amorphous SiO2 with 4.1 OH per nm², band of the scissor of CH2 bonded to C and Si (one mode per cell) at the reacting site before the step O-H* + O-Si(nPr)Cl2* → (O)2Si(nPr)Cl* + HCl (earlier: Si(nPr)Cl3 binds at O-H and loses Cl as HCl), 1.5 nm² cell / GGA-PBEsol (remark: not checked against measurements; one small patch, and a learned potential made the glass; rough, from few k-points) / IR intensity per cell summed over both in-plane directions 8.2 km/mol